| compound | space group | functional | remark | result |
|---|---|---|---|---|
| C6H6N2O3 | P-1 | r²SCAN+rVV10 | - | elastic constant (C44) 8.7 GPa; elastic constant (C55) 6.1 GPa; elastic constant (C66) 3.5 GPa; elastic constant (C14) 1.3 GPa; elastic constant (C15) -0.3 GPa; elastic constant (C16) -1.1 GPa |
| orthorhombic Mn4GeS8 | F222, #22 | r2SCAN | - | net moment 0.00 μB per atom |
| YRhGaAl4 | P4/mmm | r2SCAN | - | states at the Fermi level 0.25 per eV per atom |
| rhombohedral ScCrB2O6 | R-3, #148 | r²SCAN+U | - | electron mass (in the ab plane) 1.5 m_e; electron mass (along c) 1.4 m_e |
| tetragonal InPdLa2 | P4/mmm, #123 | r2SCAN | metallic, and in good metals electrons carry most of the heat | bulk over shear modulus 3.47; longitudinal sound speed 3.30 km/s; transverse sound speed 1.51 km/s; mean sound speed 1.70 km/s; Debye temperature 167 K; minimum lattice thermal conductivity 0.38 W/(m K) |
| tetragonal AgPd3Sr2Sb4 | P-4m2, #115 | r2SCAN | - | nearest neighbours (Pd–Sb) 2.64 Å; nearest neighbours (Ag–Sb) 2.77 Å; nearest neighbours (Sr–Sb) 3.52 Å |
| rhombohedral Cd2HgO3 | R-3m, #166 | r2SCAN | - | electrons per atom (filled shells, Hg 5d) 9.6; band centre from the valence band top (filled shells, Hg 5d) -6.91 eV; electrons per atom (filled shells, Cd 4d) 9.9; band centre from the valence band top (filled shells, Cd 4d) -6.52 eV; electrons per atom (filled shells, O 2p) 5.2; band centre from the valence band top (filled shells, O 2p) -2.39 eV |
| Mg4Pd2Sn3 | C2/m | r2SCAN | - | permittivity at 633 nm (ε1) -6.9; permittivity at 633 nm (ε2) 18 |
| Ti4NiIr | P4/mmm | r2SCAN | - | interband ε2 (3 eV) 17; interband ε2 (5 eV) 10 |
| trigonal Mo4Ta3Ti2 | P-3m1, #164 | r2SCAN | - | width of hyperbolic range 0.00 eV; mean interband ε2 from 800 to 2500 nm 46 |
| orthorhombic Zn10Cu2Hf | Fmmm, #69 | r2SCAN | - | unscreened plasma energy of free electrons 5.29 eV; least unscreened plasma energy over polarisations 4.75 eV; lowest plasmon 13.14 eV; plasmonic quality −ε1/ε2 at 633 nm 0.16; sunlight absorbed by an opaque piece 35 %; daylight through a 10 nm film 23 % |
| tetragonal AuRhLaSi2 | I-4m2, #119 | r2SCAN | - | mean Bader charge (La) 1.58 e; mean Bader charge (Rh) -0.76 e; mean Bader charge (Au) -1.02 e; mean Bader charge (Si) 0.10 e |
| Fe3CoSi4 | R3 | r2SCAN | - | bulk modulus 224 GPa |
| Sc3Cu2Zn7 | R-3m | r2SCAN | - | plasma frequency 4.87 eV; rms Fermi velocity 4.85 ×10⁵ m/s; resistivity times mean free path 10.9 ×10⁻¹⁶ Ω m²; lowest plasma frequency 4.54 eV; highest plasma frequency 5.02 eV; resistivity times mean free path along best axis 10.2 ×10⁻¹⁶ Ω m² |
| orthorhombic Ni2La3Ge2 | Immm, #71 | r2SCAN | - | shear modulus 21.8 GPa; Young's modulus 59.3 GPa; Poisson ratio 0.36; density 6.80 g/cm³; hydrostatic bulk modulus 70.4 GPa; universal anisotropy index 2.3 |
| monoclinic TaLa2KO6 | C2/m, #12 | r²SCAN+SOC | - | valence spin splitting 0.00 meV; valence spin splitting coefficient α 0.00 eV Å; conduction spin splitting 0.00 meV; conduction spin splitting coefficient α 0.00 eV Å |